First-principles data

- Ag$_{3}$NbS$_{4}$ (space group P$\bar{4}$3m), Ag on the Nb site ($\mathrm{Ag_{Nb}}$): hybrid DFT (HSE06) (remark: further charges may be stable) transition level above valence band (-2/-3) 2.45 eV, transition level below conduction band (-2/-3) 0.11 eV